DFT results

HSE06 on r2SCAN+rVV10 geometries run on CuInP2S6 (monolayer, structure type CuInP2S6), at +1% biaxial strain, in a form with no polar shift, on the polar form's lattice (remark: not checked against measurements) finished: energy relative to the polar form = 266.51 meV per 10-atom cell